compound	space group	system	method	remark	calculated band gap [eV]	experiment
Ga6N5P	P3m1, #156	(0001) plane strained biaxially by +2%	PBEsol	-	0.00	-
ordered Ga0.5Al0.5N	P4/mmm, #123	-	GW (G0W0@PBE)	-	1.94	-
VNbCN	P3m1, #156	(11-20) plane strained biaxially by +3%, remaining dimensions unchanged	r2SCAN+rVV10	-	0.00	-
cubic K2ReBr6	Fm-3m	-	PBEsol	not the ground state	0.85	-
HfTiO4	P21	-	PBE0	-	4.81	HfTiO4 (orthorhombic, Pbcn): optical gap 3.42 eV (film, annealed, indirect allowed transition, XPS Hf:Ti 0.38:0.62, optical absorption)
HfPtSe2Te2	-	sheet, +0.75% biaxial strain in its plane	LDA	-	0.16	-
ZrTiWSi6	P2, #3	(001) plane strained biaxially by +1.5%	WC	-	0.00	-
Hf3Zr3N4O6	Cm, #8	+1% [010] uniaxial strain	r2SCAN	-	3.28	-
In6P3As2Sb	P-4m2, #115	-	PBE+D3(BJ)	-	0.00	-
CoGe2NiSi4	Pm, #6	lattice parameters set to CoPt2NiSi4 values	MS2	-	0.00	-
Zr5C2N3	R-3m	-1.5% biaxial strain in the (0001) plane	PBE	-	0.00	-
MgZn2S2Se	P3m1, #156	under 2 GPa pressure	HSE06@PBE	-	2.83	-